{"formula": "clean p(2×2)-reconstructed Ge(100) surface with asymmetric dimers", "case": "AsH3 adsorbed, cell footprint 1.28 nm²", "xc": "r2SCAN+rVV10", "shortest As–Ge distance between the molecule and the surface (As in the molecule, Ge in the surface) [Å]": 2.53}